First-principles data

With DFT-LDA, we obtain for antifluorite sodium selenide a bulk modulus B of 29 GPa.